VPd5As (P4/mmm); PET-OMat-S (machine-learned potential); lowest optical phonon at the zone centre (negative if imaginary): 90.53 cm⁻¹
trigonal KAcFeH6 (No. 156); PET-OMat-S (machine-learned potential); lowest optical phonon at the zone centre (negative if imaginary): 121.7 cm⁻¹
ScBi3Ru2O9 (C2/m); MACE-MPA-0 (machine-learned potential); lowest optical phonon at the zone centre (negative if imaginary): -167.4 cm⁻¹
trigonal BaRhO6Br (No. 149); PBEsol; lowest optical phonon at the zone centre (negative if imaginary): 93.46 cm⁻¹
Mg4La2NdCu4 (Immm); MACE-MPA-0 (machine-learned potential) (remark: doubtful: it relaxed to a cell whose proportions differ from the given one's by over 8%); lowest optical phonon at the zone centre (negative if imaginary): 54.50 cm⁻¹
tetragonal Cd2GeSe4 (No. 121); PBEsol; lowest optical phonon at the zone centre (negative if imaginary): 52.15 cm⁻¹
tetragonal Sr4PBiSe (No. 107); MACE-MPA-0+D3(BJ) (machine-learned potential); lowest optical phonon at the zone centre (negative if imaginary): -57.16 cm⁻¹
cubic RbKHgSb (No. 216); PET-OMAD-S (machine-learned potential); lowest optical phonon at the zone centre (negative if imaginary): 44.88 cm⁻¹